crystal; space group; case; method; remark; result; measured
hexagonal ScVPSb; P6₃mc; +3.38% shear strain between [0001] and [11-20]; GGA-PBE; -; calculated band gap 0.00 eV; -
hexagonal CuNi; P6̄m2; on the lattice of PdNi; LDA; doubtful; net magnetic moment μ 0.06 μ_B/atom; -
monoclinic TaMoCN; Cm; -; rev-vdW-DF2; -; volume per atom 10.7 Å^3/atom; -
HfPtSe4; P2/m; -; RPBE; doubtful: it includes the strain energy of another functional's geometry; ΔEf -0.67 eV atom⁻¹; -
Mn2PBr; P3m1; -; LDA (VWN); -; net magnetic moment μ 0.05 μ_B/atom; -
rhombohedral SnAl₂GeO₆; R3; -; PBE0@PBE; -; calculated band gap 3.13 eV; -
tetragonal In₆BP₅As₂; I4mm; -; PET-OMAD-S (machine-learned potential); -; ΔEf 0.10 eV atom⁻¹; -
hexagonal MgLiP; P6̄2m; -; PET-OMat-S (machine-learned potential); without LO-TO splitting; highest optical phonon frequency at Γ 450 1/cm; -
Pt2AgZn; Pmmm; -; LDA; doubtful: it includes the strain energy of another functional's geometry; ΔEf -0.24 eV atom⁻¹; -
trigonal GaAl₂P₃; P3m1; on the lattice of GaAl2As3; GGA-PBE; doubtful; static dielectric constant κ 12.8; -
cubic Gd₂Mo₂O₇; Fd3̄m; -; GGA-PBEsol; -; "density of states N(E) averaged over approximately EF ± 0.4 eV 0.478 states/eV per atom; spin polarization ratio near the Fermi energy 18.03 %; largest local spin magnetic moment μ_spin 6.796 μB"; ordered moment = 5.7 μB (pyrochlore, for Gd, saturation value, neutron diffraction)
trigonal Hg₂SSe; P3m1; -; Stillinger-Weber (force field); -; volume per atom 26.6 Å^3/atom; -
orthorhombic MgPb; Pmma; -1% uniaxial strain along [010]; GGA-PBE; -; volume per atom 26.8 Å^3/atom; -
tetragonal Pd₃Pt₅; I4/mmm; -; EAM (force field); -; lowest zone-centre optic mode frequency (negative when imaginary) 72.42 1/cm; -
1T'-TaTe₂; C2/m; +2.4% biaxial strain in the (001) plane, other dimensions held; LDA; -; density of states N(E) averaged over approximately EF ± 0.2 eV 0.410 states/eV per atom; -
Ga2AlP2Sb; I-4m2; -; GGA-PBE; -; average electron effective mass 0.08 m₀; -